{"formula": "P21/c ZrO₂ co-doped with 6.25% Gd and 3.12% Ge on the cation sublattice, charge-compensated by vacancies on 1.56% of O sites", "case": "fully relaxed, single Zr₂₉Gd₂GeO₆₃ SQS", "xc": "r2SCAN+rVV10", "remark": "not checked against measurements", "relative energy (polar Pca2_1 phase = 0) [meV per formula unit]": -18.4}
{"formula": "H-loss channel forming ZnBr⁻ in DEA to gaseous ZnHBr", "xc": "ωB97M-V//ωB97X-D3(BJ)", "remark": "not checked against measurements", "thermodynamic threshold (T = 0 K) [eV]": 1.13}
{"formula": "monoclinic (P21/c) ZrO2 with Ga on 6.25% of the cation sites and F on 3.12% of the anion sites", "case": "stress-free, one quasi-random Zr30Ga2O62F2 cell", "xc": "r2SCAN+rVV10", "ECN of Ga": 5.6, "average length of bonds to Ga [Å]": 1.998, "ECN of Zr": 6.6, "average length of bonds to Zr [Å]": 2.136, "ECN of O": 3.4, "average length of bonds to O [Å]": 2.127}
{"formula": "adlayer of NO on the Al termination of Al₃Ta(110)", "case": "periodic surface cell of 1.4 square nanometres", "xc": "r2SCAN+rVV10//rev-vdW-DF2", "remark": "not checked against measurements", "adsorption energy per adsorbate averaged over the adlayer, 0.7 per square nanometre, negative if bound [eV]": -2.50}
{"formula": "amorphous In-Ga-Zn oxide (In:Ga:Zn = 3:2:1)", "case": "In atom (with a share of the trapped electrons; neighbours O at 2.11, 2.12, 2.23 and 2.63 Å; nearest metal In at 2.86 Å; 2.5 Å from the defect) at an O vacancy holding one H (charge -1; as H on metal; the missing O was bonded to 2 In and 1 Zn; nearest metals In at 2.0 Å, Zn at 2.3 Å, In at 2.5 Å, Ga at 2.8 Å and Ga at 3.4 Å)", "xc": "r2SCAN meta-GGA", "remark": "a learned potential made the glass; it may ionize in a larger cell; metals trap two of the electrons, and in HSE06 such forms are almost never as stable as charge +1", "number of s electrons gained within the atom's sphere on introducing the defect": 0.18}
{"formula": "(001)-oriented polar orthorhombic Hf₀.₅Zr₀.₅O₂ (space group Pca2_1) between short-circuited (110)-oriented tungsten electrodes", "case": "8 cation planes thick, ordered alloy, bcc W strained to fit the film, abrupt single-domain model, polarization counted from cubic fluorite, with W in place of all the outermost cations and 1 O added for each outermost cation at its top interface", "xc": "r2SCAN+rVV10", "remark": "not checked against measurements; such voltages were far off in lab checks, mostly with the wrong sign", "built-in voltage (ΦBn,top − ΦBn,bottom)/q at D = 0 [V]": 0.06}
{"formula": "Cu(hfac)2 adsorbed on Al-terminated θ-CuAl2(001) precovered with 1.1 hfac per nm²", "case": "1.83 nm² cell, hfac: hexafluoroacetylacetonate", "xc": "rev-vdW-DF2", "remark": "this method missed its lab check on clean surfaces; the surface itself rearranges; the layer rearranges into a higher form than its reference, and a lower one may exist", "E_ads (negative if bound) [eV]": -5.66}
{"formula": "amorphous indium-zinc oxide (1:3 In:Zn)", "case": "O atom (bonded to 2 In and 2 Zn; 3.20 Å from the defect) at an O vacancy (charge 0; the missing O was bonded to 2 In and 2 Zn; nearest metals Zn at 1.5 Å, In at 1.9 Å, In at 2.4 Å, Zn at 2.6 Å and Zn at 3.0 Å)", "xc": "r2SCAN meta-GGA", "remark": "not checked against measurements; a learned potential made the glass; it may ionize in a larger cell; includes a lasting rearrangement of the glass; with the core hole its sign may differ", "initial-state O 1s core-level binding energy shift relative to the O average in the defect-free film [eV]": 0.53, "initial-state oxygen 1s core-electron binding energy minus that of the same atom without the defect [eV]": 0.14}
{"formula": "amorphous InGaZnO4 (cooled at 3 K/ps)", "case": "Ga atom (bonded to 4 O; 3.85 Å from the defect) at interstitial H (charge -1; as H on metal; nearest metals Zn at 1.8 Å, Zn at 2.0 Å, Ga at 2.0 Å, Ga at 2.8 Å and Zn at 3.1 Å)", "xc": "HSE06 on r2SCAN geometries", "remark": "such values missed their lab check; a learned potential made the glass; usually not the lowest form at this charge", "⁷¹Ga quadrupolar coupling constant C_Q [MHz]": 12.6}
{"formula": "α-cristobalite SiO₂ (101) with silanol number αOH = 4.9 nm⁻² (single silanols)", "case": "C atom (in C2H4O; bonded to 3 H and C) of reacted MeCHO (turned into C2H5O2 (with OH from the slab, on Si)), θ = 0.61 nm⁻²", "xc": "r2SCAN ΔSCF on r2SCAN+rVV10 geometries", "remark": "its lab check passed, but had no case like this; other products may be lower", "carbon 1s ionisation energy referred to the adsorbate-free surface's vacuum level after calibration against a single measured line [eV]": 290.60}
{"formula": "gas-phase reaction CoCp(CO)(NH3) → CoCp(NH3) + CO", "xc": "a collision-limit estimate on ωB97M(2)//PBE0-D3(BJ)", "remark": "not checked against measurements; a ground state's spin is unsure", "log10 of the upper-bound first-order rate constant (s⁻¹) in the high-pressure limit at 200 °C": 3.1, "log10 of the upper-bound first-order rate constant (s⁻¹) in the high-pressure limit at 300 °C": 5.6, "log10 of the upper-bound first-order rate constant (s⁻¹) in the high-pressure limit at 400 °C": 7.3}
{"formula": "gas-phase dissociative ionization e⁻ + InEt2(hmds) → InEt2⁺ + hmds + 2 e⁻", "case": "hmds: bis(trimethylsilyl)amido", "xc": "r2SCAN-D4//ωB97X-D3(BJ)", "remark": "not checked against measurements", "thermodynamic threshold (T = 0 K) [eV]": 9.10}
{"formula": "amorphous HfO₂ surface with an OH density of 6.7 nm⁻²", "case": "reaction WCl5 → WCl4* + Cl*, at a gas pressure of 10 Pa, in a 1.19 nm² simulation cell", "xc": "transition-state theory on rev-vdW-DF2//r2SCAN+rVV10", "remark": "this method missed its lab check on sticking probabilities; a higher saddle may lie on the way; one patch of a glass that a learned potential made; other bonds change too", "log10(k_rev/s⁻¹) at 250 °C": 4.3}
{"formula": "clean Pt(111)", "case": "reaction Hf(NMe2)4 → C8H23HfN4* + H* (by C-H scission; Hf(NMe2)4 = tetrakis(dimethylamido)hafnium) at a full inhibitor layer of (dimethylamino)trimethylsilane (bound by SiMe3(NMe2) → SiC5H14N* + ½ H2; 1.8 per nm²), at a gas pressure of 10 Pa, in a 1.67 nm² simulation cell", "xc": "transition-state theory on optB88-vdW//r2SCAN+rVV10", "remark": "not checked against measurements; assumes that the H is carried off; from a constrained structure, not a true saddle; with estimated vibrations", "lg(r_net / s⁻¹) per site, competing pathways excluded, T = 150 °C": -4.2, "lg(r_net / s⁻¹) per site, competing pathways excluded, T = 250 °C": -4.6, "lg(r_net / s⁻¹) per site, competing pathways excluded, T = 350 °C": -4.8}
{"formula": "cubic cadmium telluride", "case": "substitutional Au on the Cd site", "xc": "DD-RSH-CAM", "remark": "this method missed its lab check on levels", "0–0 transition energy for electron capture starting from charge state 0 [eV]": 1.47, "dFC (electron capture, initial charge state 0) [eV]": 0.14, "photoluminescence peak energy for radiative recombination of a conduction-band electron with the defect in charge state 0 [eV]": 1.33, "emission FWHM at 300 K for electron capture in charge state 0 [eV]": 0.20}
{"formula": "gas-phase reaction SiHCl3 + HF → SiHFCl2 + HCl", "xc": "r2SCAN-D4//PBE0-D3(BJ)", "remark": "not checked against measurements; the barrier from the reactants' complex may be much higher", "ΔH‡ (298 K), one step, relative to separated reactants [kJ/mol]": 92.0}
{"formula": "a free-standing (001) film of 8 cation layers cut from antipolar orthorhombic (Pbca) ZrO2", "case": "indexed on a 10.1 × 5.3 × 5.1 Å cell, bare", "xc": "r2SCAN+rVV10", "remark": "not checked against measurements", "effective co-ordination number of cation layer 1, counting inwards from each face and averaging the two": 4.9, "effective co-ordination number of cation layer 2, counting inwards from each face and averaging the two": 6.7, "effective co-ordination number of cation layer 3, counting inwards from each face and averaging the two": 6.8, "effective co-ordination number of cation layer 4, counting inwards from each face and averaging the two": 6.8}
{"formula": "CH₃CHCHCH₂* → CH₂CHCHCH₂* + H* on Ru(101̄1)", "xc": "r2SCAN+rVV10//rev-vdW-DF2", "remark": "the same calculation in rev-vdW-DF2 missed its lab check", "activation energy (Ea) relative to the adsorbed reactant state [eV]": 0.28}
{"formula": "F-terminated m-ZrO₂(1̄11) (18.0 F nm⁻²)", "case": "reaction Zr(NMe2)3* + F* + Ga(NMe2)3(g) → Zr(NMe2)4* + GaF(NMe2)2(g) at a top Zr atom (originally bonded to already come out onto the surface, 6.4 Å from its site, and has 6 F), rebuilt surface, 1.33 nm² simulation cell", "xc": "RPBE//r2SCAN+rVV10", "remark": "not checked against measurements; a state may be metastable; includes a rearrangement of the surface; the surface has many rebuilt forms, and lower ones may exist; the surface is metastable, as it has a lower form", "ligand uptake energy (negative = exothermic) [eV]": 1.90}
{"formula": "indium antimonide", "sg": "F4̄3m", "case": "Ge_In at the ISF on the (111) plane, in the q = +1 charge state", "xc": "r2SCAN (VASP)", "Bader charge of Ge at the site nearest the fault plane [e]": 0.1, "d_min(Ge–Sb) at the site closest to the fault plane [Å]": 2.706, "off-site shift Δr(Ge) at the site closest to the fault [Å]": 0.01, "net atomic charge of Ge from Bader analysis, far from the fault [e]": 0.1, "shortest Ge–Sb bond length far from the fault [Å]": 2.709, "distance of the Ge atom from its ideal site in the bulk-like region far from the fault [Å]": 0.00}
{"formula": "B substituting for one Si atom in the outermost atomic layer of Si-terminated CoSi₂(111)", "xc": "r2SCAN+rVV10 on rescaled rev-vdW-DF2 geometries", "remark": "the same calculation in rev-vdW-DF2 missed its lab check on pure metals; the thin clean slab is slightly more stable with its upper planes slid", "substitutional impurity formation energy (μ_B set by gaseous BH₃ minus 3/2 H₂, μ_Si by bulk solid Si) [eV]": 0.30}
{"formula": "F-atom loss on electron ionization of gaseous CoF₂(NH₂) (products: CoF(NH₂)⁺ + F + 2 e⁻)", "xc": "B2GP-PLYP-D3(BJ)//ωB97X-D3(BJ)", "remark": "not checked against measurements; a ground state's spin is unsure", "thermodynamic threshold (T = 0 K) [eV]": 12.53}
{"formula": "the gas-phase oxidative addition Mo(CO)5 + H2O → MoH(OH)(CO)5", "xc": "transition-state theory with Eckart tunneling on ωB97M-V//ωB97X-D3(BJ)", "remark": "this method missed its lab check on rates; may be far slower at low pressure", "log₁₀ reaction probability per collision (100 °C, high-pressure limit)": -17.9, "log₁₀ reaction probability per collision (200 °C, high-pressure limit)": -14.9, "log₁₀ reaction probability per collision (300 °C, high-pressure limit)": -12.9, "log₁₀ reaction probability per collision (400 °C, high-pressure limit)": -11.4}
{"formula": "zinc-blende aluminum antimonide", "case": "substitutional C on the Sb site, in the q = -1 charge state", "xc": "r2SCAN meta-GGA", "C off-site displacement Δr [Å]": 0.00}